Calculated properties

[PET-MAD-S 1.6 (machine-learned potential)] Cd6S4TeSe (Cm) (remark: doubtful: the cell and its end members may not have kept one structure): energy of mixing from Cd3S2Te and Cd3S2Se in the C2/m structure = 5.036 meV/atom